At the r2SCAN+rVV10 level, PdPtTe3 (R-3, no. 148) shows a reflectance (450 nm) of 57 %, a reflectance (550 nm) of 56 %, a reflectance (633 nm) of 53 % and a reflectance (650 nm) of 54 %.
According to DFT-r2SCAN, ordered Mg0.75Zn0.25In3 (P4/mmm, no. 123) has a reflectance (450 nm) of 91 %, a reflectance (550 nm) of 92 %, a reflectance (633 nm) of 92 % and a reflectance (650 nm) of 91 %.
According to DFT-r2SCAN, FeNiRh4Ga2 (P4/mmm, no. 123) has a reflectance (450 nm) of 59 %, a reflectance (550 nm) of 58 %, a reflectance (633 nm) of 59 % and a reflectance (650 nm) of 59 %.
At the DFT-r2SCAN level, Na2AuZn3 (R-3m, no. 166) shows a reflectance (450 nm) of 78 %, a reflectance (550 nm) of 78 %, a reflectance (633 nm) of 79 % and a reflectance (650 nm) of 79 %.
At the r2SCAN+U level, Li2FeRh3O8 (R-3m, no. 166) shows a reflectance (450 nm) of 23 %, a reflectance (550 nm) of 20 %, a reflectance (633 nm) of 18 % and a reflectance (650 nm) of 18 %.
According to DFT-r2SCAN, Sr2Pd4BiAs3 (P-4m2) has a reflectance (450 nm) of 23 %, a reflectance (550 nm) of 49 %, a reflectance (633 nm) of 64 % and a reflectance (650 nm) of 65 %.
At the DFT-r2SCAN level, TaW4 (I4/m, no. 87) shows a reflectance (450 nm) of 51 %, a reflectance (550 nm) of 53 %, a reflectance (633 nm) of 58 % and a reflectance (650 nm) of 59 %.
According to DFT-r2SCAN, VNiRhZn (P4mm, no. 99) has a reflectance (450 nm) of 50 %, a reflectance (550 nm) of 54 %, a reflectance (633 nm) of 57 % and a reflectance (650 nm) of 57 %.
At the DFT-r2SCAN level, Y3Pd2Cu (P21/m) shows a reflectance (450 nm) of 41 %, a reflectance (550 nm) of 51 %, a reflectance (633 nm) of 55 % and a reflectance (650 nm) of 56 %.
At the DFT-r2SCAN level, MnFeN2 (R3m) shows a reflectance (450 nm) of 44 %, a reflectance (550 nm) of 44 %, a reflectance (633 nm) of 48 % and a reflectance (650 nm) of 47 %.
At the DFT-r2SCAN level, CoP (cobalt monophosphide) (Pnma, no. 62) shows a reflectance (450 nm) of 41 %, a reflectance (550 nm) of 49 %, a reflectance (633 nm) of 50 % and a reflectance (650 nm) of 50 %.
According to DFT-r2SCAN, Ca2Pt3AlSi4 (P-4m2, no. 115) has a reflectance (450 nm) of 34 %, a reflectance (550 nm) of 48 %, a reflectance (633 nm) of 59 % and a reflectance (650 nm) of 60 %.